Formula & Space group & Case & Theory & Remark & Result \\
\hline
In$_2$PAs & P3m1 & - & GFN1-xTB (tight binding) & without LO-TO splitting & highest phonon wavenumber at q = 0 (without LO–TO splitting) 328 cm^-1 \\
Mn$_2$Ca$_3$O$_7$ & Cmcm & under biaxial strain of -3.6% in the (001) plane, other dimensions fixed & DFT-LDA & - & magnetization M 0.50 μB per atom \\
Cr$_3$WO$_{12}$ & Pm & - & r²SCAN+rVV10 & - & calculated smallest direct gap 1.514 eV \\
TiZrMg$_2$S$_6$ & R3 & uniaxial strain ∥ [11$\bar{2}$0]: -3% & DFT (PBE) & - & a 6.363 Å; unit-cell parameter c 17.61 Å; density 3.133 g/cm³; mean nearest-neighbour (NN) spacing 2.461 Å; shortest bond length from Ti to its first coordination sphere 2.377 Å; first-shell Ti bond distance (max.) 2.517 Å \\
H$_2$ZrMoO$_6$ & R$\bar{3}$ & - & PET-OMAD-S (machine-learned potential) & - & V/N 9.0 Å3/atom \\
MnNiS2 & R-3m & - & MACE-MPA-0 (machine-learned potential) & - & V/N 14.9 Å3/atom \\
MoSO$_4$ & Cmmm & - & DFT (PBEsol) & - & V/N 10.5 Å3/atom \\
Hf$_3$SSe$_5$ & R3 & - & optB88-vdW & - & hole effective mass (harmonic mean over directions) 0.340 m_e \\